Relaxed structures from a DFT study of atomic Cl adsorbed on Al-terminated Al3Ta(110) precovered with 4.3 I per nm²

They can include metastable forms and reference structures, such as a clean host or a free molecule. Learned potentials proposed many of the starting structures, and made any amorphous part.

A slab (Al66I6Ta18), relaxed in rev-vdW-DF2 with the first 48 atoms held:
90
Lattice="10.8783 0 0 -2.7196 12.8247 0 0 0 25" pbc="T T F"
Al 1.36 2.138 6
Al 4.079 2.138 6
Al 6.799 2.138 6
Al 9.518 2.138 6
Al -1.36 6.412 6
Al 1.36 6.412 6
Al 4.079 6.412 6
Al 6.799 6.412 6
Al -1.36 10.687 6
Al 1.36 10.687 6
Al 4.079 10.687 6
Al 6.799 10.687 6
Al 0 0 7.36
Ta 2.72 0 7.36
Al 5.439 0 7.36
Ta 8.159 0 7.36
Ta 0 4.275 7.36
Al 2.72 4.275 7.36
Ta 5.439 4.275 7.36
Al 8.159 4.275 7.36
Al 0 8.55 7.36
Ta 2.72 8.55 7.36
Al 5.439 8.55 7.36
Ta 8.159 8.55 7.36
Al 1.36 2.138 8.72
Al 4.079 2.138 8.72
Al 6.799 2.138 8.72
Al 9.518 2.138 8.72
Al -1.36 6.412 8.72
Al 1.36 6.412 8.72
Al 4.079 6.412 8.72
Al 6.799 6.412 8.72
Al -1.36 10.687 8.72
Al 1.36 10.687 8.72
Al 4.079 10.687 8.72
Al 6.799 10.687 8.72
Ta 0 0 10.079
Al 2.72 0 10.079
Ta 5.439 0 10.079
Al 8.159 0 10.079
Al 0 4.275 10.079
Ta 2.72 4.275 10.079
Al 5.439 4.275 10.079
Ta 8.159 4.275 10.079
Ta 0 8.55 10.079
Al 2.72 8.55 10.079
Ta 5.439 8.55 10.079
Al 8.159 8.55 10.079
Al 1.356 2.132 11.427
Al 4.081 2.13 11.427
Al 6.795 2.132 11.427
Al 9.52 2.13 11.427
Al 1.361 6.405 11.427
Al 4.075 6.407 11.427
Al 6.801 6.405 11.427
Al 9.515 6.407 11.427
Al -1.358 10.68 11.426
Al 1.356 10.682 11.426
Al 4.081 10.679 11.427
Al 6.795 10.681 11.428
Ta 2.717 0.008 12.732
Ta 8.156 0.008 12.733
Ta -0.002 4.283 12.733
Ta 5.436 4.283 12.733
Ta 2.717 8.558 12.733
Ta 8.156 8.558 12.733
Al -0.002 0.019 13.002
Al 5.437 0.019 13.002
Al 2.717 4.294 13.002
Al 8.157 4.294 13.002
Al -0.002 8.571 13.001
Al 5.437 8.567 13.003
Al 1.371 2.142 14.141
Al 4.063 2.142 14.139
Al 6.81 2.143 14.142
Al 9.502 2.143 14.14
Al -1.348 6.418 14.141
Al 1.343 6.418 14.139
Al 4.091 6.417 14.141
Al 6.782 6.416 14.14
Al -1.377 10.692 14.14
Al 1.371 10.692 14.142
Al 4.063 10.693 14.139
Al 6.81 10.692 14.141
I -0.003 1.911 16.552
I 5.438 1.91 16.552
I 2.719 6.185 16.552
I 8.156 6.185 16.552
I -0.003 10.46 16.551
I 5.438 10.46 16.553

A slab (Al66I6Ta18), relaxed in rev-vdW-DF2 with the first 48 atoms held:
90
Lattice="10.8783 0 0 -2.7196 12.8247 0 0 0 25" pbc="T T F"
Al 1.36 2.138 6
Al 4.079 2.138 6
Al 6.799 2.138 6
Al 9.518 2.138 6
Al -1.36 6.412 6
Al 1.36 6.412 6
Al 4.079 6.412 6
Al 6.799 6.412 6
Al -1.36 10.687 6
Al 1.36 10.687 6
Al 4.079 10.687 6
Al 6.799 10.687 6
Al 0 0 7.36
Ta 2.72 0 7.36
Al 5.439 0 7.36
Ta 8.159 0 7.36
Ta 0 4.275 7.36
Al 2.72 4.275 7.36
Ta 5.439 4.275 7.36
Al 8.159 4.275 7.36
Al 0 8.55 7.36
Ta 2.72 8.55 7.36
Al 5.439 8.55 7.36
Ta 8.159 8.55 7.36
Al 1.36 2.138 8.72
Al 4.079 2.138 8.72
Al 6.799 2.138 8.72
Al 9.518 2.138 8.72
Al -1.36 6.412 8.72
Al 1.36 6.412 8.72
Al 4.079 6.412 8.72
Al 6.799 6.412 8.72
Al -1.36 10.687 8.72
Al 1.36 10.687 8.72
Al 4.079 10.687 8.72
Al 6.799 10.687 8.72
Ta 0 0 10.079
Al 2.72 0 10.079
Ta 5.439 0 10.079
Al 8.159 0 10.079
Al 0 4.275 10.079
Ta 2.72 4.275 10.079
Al 5.439 4.275 10.079
Ta 8.159 4.275 10.079
Ta 0 8.55 10.079
Al 2.72 8.55 10.079
Ta 5.439 8.55 10.079
Al 8.159 8.55 10.079
Al 1.359 2.131 11.421
Al 4.079 2.13 11.421
Al 6.798 2.131 11.421
Al 9.518 2.13 11.421
Al -1.358 6.407 11.422
Al 1.355 6.407 11.422
Al 4.081 6.407 11.422
Al 6.795 6.407 11.422
Al -1.356 10.692 11.422
Al 1.355 10.694 11.422
Al 4.083 10.692 11.422
Al 6.794 10.694 11.422
Ta -0.002 4.273 12.721
Ta 5.438 4.273 12.721
Ta 2.717 8.548 12.735
Ta 8.156 8.548 12.735
Ta 2.718 0.008 12.756
Ta 8.157 0.008 12.756
Al -0.002 0.015 12.958
Al 5.437 0.015 12.958
Al 2.718 4.283 12.985
Al 8.157 4.283 12.985
Al -0.003 8.548 13.072
Al 5.436 8.548 13.072
Al 1.373 2.143 14.134
Al 4.062 2.143 14.132
Al 6.812 2.143 14.134
Al 9.501 2.143 14.132
Al -1.347 6.39 14.13
Al 1.343 6.39 14.129
Al 4.092 6.39 14.13
Al 6.782 6.39 14.129
Al -1.345 10.708 14.124
Al 1.337 10.709 14.125
Al 4.094 10.708 14.124
Al 6.776 10.709 14.125
I -0.005 2.136 16.54
I 5.434 2.137 16.54
I 2.719 6.088 16.539
I 8.159 6.088 16.539
I 2.714 10.752 16.529
I 8.153 10.752 16.529

A slab (Al66I6Ta18), relaxed in rev-vdW-DF2 with the first 48 atoms held:
90
Lattice="10.8783 0 0 -2.7196 12.8247 0 0 0 25" pbc="T T F"
Al 1.36 2.138 6
Al 4.079 2.138 6
Al 6.799 2.138 6
Al 9.518 2.138 6
Al -1.36 6.412 6
Al 1.36 6.412 6
Al 4.079 6.412 6
Al 6.799 6.412 6
Al -1.36 10.687 6
Al 1.36 10.687 6
Al 4.079 10.687 6
Al 6.799 10.687 6
Al 0 0 7.36
Ta 2.72 0 7.36
Al 5.439 0 7.36
Ta 8.159 0 7.36
Ta 0 4.275 7.36
Al 2.72 4.275 7.36
Ta 5.439 4.275 7.36
Al 8.159 4.275 7.36
Al 0 8.55 7.36
Ta 2.72 8.55 7.36
Al 5.439 8.55 7.36
Ta 8.159 8.55 7.36
Al 1.36 2.138 8.72
Al 4.079 2.138 8.72
Al 6.799 2.138 8.72
Al 9.518 2.138 8.72
Al -1.36 6.412 8.72
Al 1.36 6.412 8.72
Al 4.079 6.412 8.72
Al 6.799 6.412 8.72
Al -1.36 10.687 8.72
Al 1.36 10.687 8.72
Al 4.079 10.687 8.72
Al 6.799 10.687 8.72
Ta 0 0 10.079
Al 2.72 0 10.079
Ta 5.439 0 10.079
Al 8.159 0 10.079
Al 0 4.275 10.079
Ta 2.72 4.275 10.079
Al 5.439 4.275 10.079
Ta 8.159 4.275 10.079
Ta 0 8.55 10.079
Al 2.72 8.55 10.079
Ta 5.439 8.55 10.079
Al 8.159 8.55 10.079
Al 1.359 2.131 11.421
Al 4.08 2.131 11.421
Al 6.799 2.131 11.421
Al 9.519 2.13 11.421
Al -1.358 6.407 11.423
Al 1.356 6.407 11.422
Al 4.082 6.407 11.422
Al 6.795 6.407 11.421
Al -1.356 10.693 11.422
Al 1.355 10.694 11.422
Al 4.083 10.692 11.422
Al 6.795 10.694 11.423
Ta -0.001 4.273 12.722
Ta 5.439 4.273 12.722
Ta 2.719 8.548 12.736
Ta 8.158 8.549 12.734
Ta 2.718 0.009 12.756
Ta 8.158 0.007 12.755
Al -0.001 0.015 12.958
Al 5.438 0.016 12.958
Al 2.719 4.283 12.986
Al 8.159 4.284 12.986
Al 0 8.548 13.072
Al 5.438 8.548 13.07
Al 1.375 2.143 14.134
Al 4.063 2.143 14.133
Al 6.815 2.141 14.133
Al 9.501 2.143 14.132
Al -1.345 6.391 14.131
Al 1.344 6.39 14.13
Al 4.095 6.39 14.13
Al 6.784 6.392 14.128
Al -1.343 10.707 14.125
Al 1.338 10.711 14.125
Al 4.096 10.709 14.125
Al 6.779 10.708 14.127
I -0.005 2.148 16.538
I 5.439 2.147 16.54
I 2.726 6.094 16.54
I 8.158 6.095 16.539
I 2.716 10.753 16.528
I 8.157 10.76 16.531

A slab (Al66ClI6Ta18), relaxed in rev-vdW-DF2 with the first 48 atoms held:
91
Lattice="10.8783 0 0 -2.7196 12.8247 0 0 0 25" pbc="T T F"
Al 1.36 2.138 6
Al 4.079 2.138 6
Al 6.799 2.138 6
Al 9.518 2.138 6
Al -1.36 6.412 6
Al 1.36 6.412 6
Al 4.079 6.412 6
Al 6.799 6.412 6
Al -1.36 10.687 6
Al 1.36 10.687 6
Al 4.079 10.687 6
Al 6.799 10.687 6
Al 0 0 7.36
Ta 2.72 0 7.36
Al 5.439 0 7.36
Ta 8.159 0 7.36
Ta 0 4.275 7.36
Al 2.72 4.275 7.36
Ta 5.439 4.275 7.36
Al 8.159 4.275 7.36
Al 0 8.55 7.36
Ta 2.72 8.55 7.36
Al 5.439 8.55 7.36
Ta 8.159 8.55 7.36
Al 1.36 2.138 8.72
Al 4.079 2.138 8.72
Al 6.799 2.138 8.72
Al 9.518 2.138 8.72
Al -1.36 6.412 8.72
Al 1.36 6.412 8.72
Al 4.079 6.412 8.72
Al 6.799 6.412 8.72
Al -1.36 10.687 8.72
Al 1.36 10.687 8.72
Al 4.079 10.687 8.72
Al 6.799 10.687 8.72
Ta 0 0 10.079
Al 2.72 0 10.079
Ta 5.439 0 10.079
Al 8.159 0 10.079
Al 0 4.275 10.079
Ta 2.72 4.275 10.079
Al 5.439 4.275 10.079
Ta 8.159 4.275 10.079
Ta 0 8.55 10.079
Al 2.72 8.55 10.079
Ta 5.439 8.55 10.079
Al 8.159 8.55 10.079
Al 1.356 2.128 11.425
Al 4.075 2.137 11.422
Al 6.804 2.137 11.423
Al 9.522 2.126 11.426
Al 1.373 6.403 11.43
Al 4.08 6.418 11.439
Al 6.796 6.42 11.422
Al 9.508 6.408 11.445
Al -1.357 10.678 11.426
Al 1.353 10.677 11.43
Al 4.078 10.682 11.421
Al 6.799 10.683 11.42
Ta 2.718 0.005 12.732
Ta 8.159 0.002 12.729
Ta 0.002 4.27 12.717
Ta 5.439 4.296 12.746
Ta 2.719 8.548 12.739
Ta 8.155 8.558 12.731
Al 5.436 8.575 12.921
Al -0.001 0.015 12.999
Al 5.439 0.011 12.998
Al 2.723 4.291 13.015
Al 8.16 4.3 13.043
Al -0.004 8.546 13.01
Al 1.371 2.148 14.139
Al 4.06 2.127 14.128
Al 6.822 2.127 14.128
Al 9.505 2.148 14.14
Al 6.85 6.464 14.145
Al -1.371 10.684 14.14
Al 1.37 10.682 14.142
Al 4.052 10.677 14.133
Al 6.823 10.678 14.13
Al -1.353 6.421 14.204
Al 1.332 6.417 14.153
Al 4.035 6.452 14.219
Cl 5.527 6.816 16.002
I 0.002 1.811 16.531
I 5.441 1.999 16.529
I 0.002 10.488 16.545
I 5.434 10.664 16.525
I 2.14 5.864 16.596
I 9.007 6.01 16.723

A slab (Al66ClI6Ta18), relaxed in rev-vdW-DF2 with the first 48 atoms held:
91
Lattice="10.8783 0 0 -2.7196 12.8247 0 0 0 25" pbc="T T F"
Al 1.36 2.138 6
Al 4.079 2.138 6
Al 6.799 2.138 6
Al 9.518 2.138 6
Al -1.36 6.412 6
Al 1.36 6.412 6
Al 4.079 6.412 6
Al 6.799 6.412 6
Al -1.36 10.687 6
Al 1.36 10.687 6
Al 4.079 10.687 6
Al 6.799 10.687 6
Al 0 0 7.36
Ta 2.72 0 7.36
Al 5.439 0 7.36
Ta 8.159 0 7.36
Ta 0 4.275 7.36
Al 2.72 4.275 7.36
Ta 5.439 4.275 7.36
Al 8.159 4.275 7.36
Al 0 8.55 7.36
Ta 2.72 8.55 7.36
Al 5.439 8.55 7.36
Ta 8.159 8.55 7.36
Al 1.36 2.138 8.72
Al 4.079 2.138 8.72
Al 6.799 2.138 8.72
Al 9.518 2.138 8.72
Al -1.36 6.412 8.72
Al 1.36 6.412 8.72
Al 4.079 6.412 8.72
Al 6.799 6.412 8.72
Al -1.36 10.687 8.72
Al 1.36 10.687 8.72
Al 4.079 10.687 8.72
Al 6.799 10.687 8.72
Ta 0 0 10.079
Al 2.72 0 10.079
Ta 5.439 0 10.079
Al 8.159 0 10.079
Al 0 4.275 10.079
Ta 2.72 4.275 10.079
Al 5.439 4.275 10.079
Ta 8.159 4.275 10.079
Ta 0 8.55 10.079
Al 2.72 8.55 10.079
Ta 5.439 8.55 10.079
Al 8.159 8.55 10.079
Al 1.358 2.145 11.422
Al 4.083 2.147 11.424
Al 6.796 2.128 11.406
Al 9.522 2.126 11.404
Al -1.357 6.415 11.425
Al 1.356 6.414 11.422
Al 4.08 6.408 11.414
Al 6.8 6.41 11.417
Al -1.371 10.697 11.437
Al 1.37 10.695 11.436
Al 4.09 10.685 11.438
Al 6.79 10.688 11.438
Ta 2.72 0.017 12.703
Ta 2.721 8.553 12.711
Ta 8.156 8.556 12.715
Ta 0.003 4.287 12.755
Ta 5.437 4.303 12.761
Al 5.438 8.538 12.933
Ta 5.44 12.788 12.877
Al 2.718 4.287 12.967
Al 8.161 4.316 12.96
Al -2.701 12.788 12.996
Al 2.702 12.793 13.004
Al 0.001 8.572 13.078
Al 6.708 2.227 14.022
Al 9.603 2.223 14.017
Al 1.368 2.12 14.13
Al 4.076 2.123 14.136
Al -1.348 6.429 14.142
Al 1.337 6.422 14.136
Al 4.089 6.437 14.13
Al 6.803 6.445 14.133
Al 4.023 10.594 14.208
Al 6.854 10.588 14.213
Al -1.33 10.688 14.161
Al 1.333 10.693 14.162
I 8.162 0.966 15.977
Cl 5.43 9.975 16.002
I 2.717 2.271 16.534
I 2.727 6.432 16.534
I 8.152 6.159 16.55
I -2.101 11.216 16.634
I 2.086 11.226 16.638

A slab (Al66ClI6Ta18), relaxed in rev-vdW-DF2 with the first 48 atoms held:
91
Lattice="10.8783 0 0 -2.7196 12.8247 0 0 0 25" pbc="T T F"
Al 1.36 2.138 6
Al 4.079 2.138 6
Al 6.799 2.138 6
Al 9.518 2.138 6
Al -1.36 6.412 6
Al 1.36 6.412 6
Al 4.079 6.412 6
Al 6.799 6.412 6
Al -1.36 10.687 6
Al 1.36 10.687 6
Al 4.079 10.687 6
Al 6.799 10.687 6
Al 0 0 7.36
Ta 2.72 0 7.36
Al 5.439 0 7.36
Ta 8.159 0 7.36
Ta 0 4.275 7.36
Al 2.72 4.275 7.36
Ta 5.439 4.275 7.36
Al 8.159 4.275 7.36
Al 0 8.55 7.36
Ta 2.72 8.55 7.36
Al 5.439 8.55 7.36
Ta 8.159 8.55 7.36
Al 1.36 2.138 8.72
Al 4.079 2.138 8.72
Al 6.799 2.138 8.72
Al 9.518 2.138 8.72
Al -1.36 6.412 8.72
Al 1.36 6.412 8.72
Al 4.079 6.412 8.72
Al 6.799 6.412 8.72
Al -1.36 10.687 8.72
Al 1.36 10.687 8.72
Al 4.079 10.687 8.72
Al 6.799 10.687 8.72
Ta 0 0 10.079
Al 2.72 0 10.079
Ta 5.439 0 10.079
Al 8.159 0 10.079
Al 0 4.275 10.079
Ta 2.72 4.275 10.079
Al 5.439 4.275 10.079
Ta 8.159 4.275 10.079
Ta 0 8.55 10.079
Al 2.72 8.55 10.079
Ta 5.439 8.55 10.079
Al 8.159 8.55 10.079
Al 1.356 2.134 11.426
Al 4.082 2.14 11.42
Al 6.795 2.141 11.42
Al 9.523 2.134 11.425
Al 1.365 6.411 11.427
Al 4.072 6.412 11.429
Al 6.796 6.407 11.428
Al 9.518 6.406 11.427
Al -1.348 10.681 11.441
Al 1.367 10.681 11.419
Al 4.072 10.68 11.42
Al 6.788 10.683 11.441
Ta 2.722 0.027 12.729
Ta 8.156 0.028 12.728
Ta 0 4.28 12.725
Ta 5.436 4.281 12.728
Ta 8.157 8.544 12.712
Ta 2.716 8.543 12.825
Al 5.439 0.041 12.94
Al 0 -0.001 13.026
Al 2.716 4.279 12.981
Al 8.159 4.295 12.996
Al -0.027 8.557 13.009
Al 5.461 8.558 13.011
Al 1.365 2.142 14.143
Al 9.507 2.141 14.141
Al 4.065 2.152 14.137
Al 6.813 2.153 14.139
Al -1.353 6.412 14.14
Al 1.332 6.362 14.145
Al 4.105 6.362 14.147
Al 6.787 6.413 14.141
Al 1.199 10.815 14.063
Al 4.235 10.816 14.062
Al -1.416 10.663 14.185
Al 6.847 10.662 14.186
Cl 2.716 9.683 15.443
I 5.44 1.857 16.533
I 2.718 6.041 16.543
I 8.16 6.167 16.544
I -0.008 1.966 16.551
I -0.628 10.484 16.689
I 6.059 10.49 16.692

A slab (Al66ClI6Ta18), relaxed in rev-vdW-DF2 with the first 48 atoms held:
91
Lattice="10.8783 0 0 -2.7196 12.8247 0 0 0 25" pbc="T T F"
Al 1.36 2.138 6
Al 4.079 2.138 6
Al 6.799 2.138 6
Al 9.518 2.138 6
Al -1.36 6.412 6
Al 1.36 6.412 6
Al 4.079 6.412 6
Al 6.799 6.412 6
Al -1.36 10.687 6
Al 1.36 10.687 6
Al 4.079 10.687 6
Al 6.799 10.687 6
Al 0 0 7.36
Ta 2.72 0 7.36
Al 5.439 0 7.36
Ta 8.159 0 7.36
Ta 0 4.275 7.36
Al 2.72 4.275 7.36
Ta 5.439 4.275 7.36
Al 8.159 4.275 7.36
Al 0 8.55 7.36
Ta 2.72 8.55 7.36
Al 5.439 8.55 7.36
Ta 8.159 8.55 7.36
Al 1.36 2.138 8.72
Al 4.079 2.138 8.72
Al 6.799 2.138 8.72
Al 9.518 2.138 8.72
Al -1.36 6.412 8.72
Al 1.36 6.412 8.72
Al 4.079 6.412 8.72
Al 6.799 6.412 8.72
Al -1.36 10.687 8.72
Al 1.36 10.687 8.72
Al 4.079 10.687 8.72
Al 6.799 10.687 8.72
Ta 0 0 10.079
Al 2.72 0 10.079
Ta 5.439 0 10.079
Al 8.159 0 10.079
Al 0 4.275 10.079
Ta 2.72 4.275 10.079
Al 5.439 4.275 10.079
Ta 8.159 4.275 10.079
Ta 0 8.55 10.079
Al 2.72 8.55 10.079
Ta 5.439 8.55 10.079
Al 8.159 8.55 10.079
Al 1.359 2.131 11.424
Al 4.08 2.135 11.421
Al 6.797 2.128 11.424
Al 9.524 2.122 11.427
Al 1.353 6.411 11.423
Al 4.077 6.409 11.418
Al 6.8 6.404 11.419
Al 9.518 6.406 11.426
Al -1.357 10.691 11.449
Al 1.363 10.694 11.418
Al 4.088 10.683 11.449
Al 6.786 10.68 11.421
Ta 2.725 0.016 12.73
Ta -0.001 4.276 12.724
Ta 5.438 4.293 12.729
Ta 2.717 8.561 12.74
Ta 8.154 8.553 12.716
Ta 5.441 12.813 12.753
Al 0.006 -0.001 12.993
Al 5.443 0.014 12.966
Al 2.717 4.288 12.991
Al 8.16 4.297 12.996
Al 5.433 8.551 12.963
Al -0.007 8.58 13.075
Al 1.378 2.132 14.136
Al 4.059 2.135 14.126
Al 6.822 2.141 14.132
Al 9.499 2.144 14.136
Al -1.345 6.417 14.137
Al 1.335 6.405 14.13
Al 4.092 6.415 14.128
Al 6.793 6.433 14.131
Al 1.319 10.722 14.11
Al 6.845 10.668 14.137
Al -1.346 10.709 14.218
Al 4.078 10.697 14.27
Cl 5.665 10.102 16.02
I -0.018 2.105 16.534
I 5.45 2.235 16.522
I 8.155 6.148 16.536
I 2.726 6.177 16.531
I 2.294 10.974 16.546
I -1.688 10.791 16.786

A slab (Al66ClI6Ta18), relaxed in rev-vdW-DF2 with the first 48 atoms held:
91
Lattice="10.8783 0 0 -2.7196 12.8247 0 0 0 25" pbc="T T F"
Al 1.36 2.138 6
Al 4.079 2.138 6
Al 6.799 2.138 6
Al 9.518 2.138 6
Al -1.36 6.412 6
Al 1.36 6.412 6
Al 4.079 6.412 6
Al 6.799 6.412 6
Al -1.36 10.687 6
Al 1.36 10.687 6
Al 4.079 10.687 6
Al 6.799 10.687 6
Al 0 0 7.36
Ta 2.72 0 7.36
Al 5.439 0 7.36
Ta 8.159 0 7.36
Ta 0 4.275 7.36
Al 2.72 4.275 7.36
Ta 5.439 4.275 7.36
Al 8.159 4.275 7.36
Al 0 8.55 7.36
Ta 2.72 8.55 7.36
Al 5.439 8.55 7.36
Ta 8.159 8.55 7.36
Al 1.36 2.138 8.72
Al 4.079 2.138 8.72
Al 6.799 2.138 8.72
Al 9.518 2.138 8.72
Al -1.36 6.412 8.72
Al 1.36 6.412 8.72
Al 4.079 6.412 8.72
Al 6.799 6.412 8.72
Al -1.36 10.687 8.72
Al 1.36 10.687 8.72
Al 4.079 10.687 8.72
Al 6.799 10.687 8.72
Ta 0 0 10.079
Al 2.72 0 10.079
Ta 5.439 0 10.079
Al 8.159 0 10.079
Al 0 4.275 10.079
Ta 2.72 4.275 10.079
Al 5.439 4.275 10.079
Ta 8.159 4.275 10.079
Ta 0 8.55 10.079
Al 2.72 8.55 10.079
Ta 5.439 8.55 10.079
Al 8.159 8.55 10.079
Al 1.359 2.132 11.425
Al 4.08 2.135 11.421
Al 6.798 2.129 11.424
Al 9.524 2.122 11.427
Al 1.353 6.411 11.424
Al 4.077 6.41 11.418
Al 6.8 6.404 11.419
Al 9.518 6.407 11.426
Al -1.357 10.69 11.449
Al 1.363 10.694 11.418
Al 4.088 10.684 11.45
Al 6.786 10.68 11.42
Ta 2.725 0.016 12.73
Ta -0.002 4.276 12.725
Ta 5.438 4.293 12.729
Ta 2.717 8.561 12.74
Ta 8.153 8.554 12.717
Ta 5.441 12.814 12.753
Al 0.007 -0.001 12.992
Al 5.443 0.015 12.965
Al 2.717 4.288 12.992
Al 8.159 4.298 12.996
Al 5.433 8.553 12.965
Al -0.008 8.581 13.076
Al 1.377 2.132 14.137
Al 4.058 2.134 14.125
Al 6.821 2.14 14.132
Al 9.499 2.143 14.136
Al -1.346 6.418 14.138
Al 1.334 6.405 14.13
Al 4.092 6.415 14.129
Al 6.792 6.434 14.131
Al 1.319 10.723 14.11
Al 6.845 10.671 14.136
Al -1.347 10.71 14.218
Al 4.078 10.699 14.271
Cl 5.672 10.116 16.024
I -0.022 2.103 16.534
I 5.448 2.232 16.522
I 8.152 6.15 16.537
I 2.726 6.179 16.531
I 2.297 10.966 16.547
I -1.675 10.787 16.787
